compound & space group & system & functional & remark & surface energy per unit area [J m-2] & expt. \\
\hline
(001) LaZnGa$_3$ surface & P2$_1$/m, no. 11 & 22.8 Å film & BEEF-vdW & doubtful: it includes the strain energy of another functional's geometry & 0.88 & - \\
(10-10) YPd$_2$Sb surface & P6$_3$/mmc, no. 194 & 11.7 Å film & HSE & doubtful: it includes the strain energy of another functional's geometry & 1.35 & - \\
(001) MgFeF$_4$ surface & C2/c, no. 15 & 7.1 Å film & BEEF-vdW & doubtful: it includes the strain energy of another functional's geometry & 0.49 & - \\
(100) ordered AgIn$_{0.5}$Ga$_{0.5}$Te$_2$ surface & I-42m, no. 121 & 15.7 Å film & WC & doubtful: it includes the strain energy of another functional's geometry & 0.51 & - \\
(001) Ti$_2$IrO$_5$ surface & C2/m, no. 12 & 9.7 Å film & vdW-DF2 & doubtful: it includes the strain energy of another functional's geometry & 1.16 & - \\
(001) TaIrSi surface & Pnma, no. 62 & 3.6 Å film & LDA & doubtful: it includes the strain energy of another functional's geometry & 2.92 & - \\
(110) Ta$_4$Rh$_5$In surface & P4/mmm, no. 123 & 8.1 Å film & MACE-MPA-0 (machine-learned potential) & - & 2.07 & - \\
(100) ZnTe surface & P4$_2$/mnm, no. 136 & 18.5 Å film & HSE & - & 0.16 & ZnTe (F-43m): surface energy 0.56 J/m² ((110) face, fracture energy, fracture experiments) \\